Simulation summary

Within r2SCAN ΔSCF on r2SCAN+rVV10 geometries, a surface Si atom (bonded to 3 Si, and to Zr of the adsorbate; 0.2 Å above the adsorbate-free surface's top heavy atom) beside the adsorbed product of the step Si-H* + Zr(NMe2)4 → Si-Zr(NMe2)3* + HNMe2 on Si(100)-(2×1), with one H on each dimer atom (coverage 0.85 per nm²) (remark: its lab check passed, but had no case like this; the product may have lower forms) is found to have a binding energy Eb of the silicon 2p3/2 level with respect to the vacuum level of the surface without adsorbates (calibrated to one measured line) of 103.45 eV, a ΔBE(Si 2p3/2) vs. the substrate peak of -0.40 eV, an initial-state Si 2p3/2 chemical shift referenced to the substrate signal of -0.42 eV and a ΔBE_final(Si 2p3/2) vs. substrate peak of 0.02 eV.